gas-phase reaction WCl5 + Si(CH3)(OSiH3)3 → W(CH3)Cl4 + SiCl(OSiH3)3, second reactant: a molecular model of a methyl; surface modeled: a low-k organosilicate by ωB97M-V//ωB97X-D3(BJ) (remark: not checked against measurements; strong spin-orbit coupling is left out) -> ΔG_rxn (100 °C, 1 bar) -10.6 kJ mol⁻¹, ΔG_rxn (200 °C, 1 bar) -12.5 kJ mol⁻¹, ΔG_rxn (300 °C, 1 bar) -14.2 kJ mol⁻¹, ΔG_rxn (400 °C, 1 bar) -16.0 kJ mol⁻¹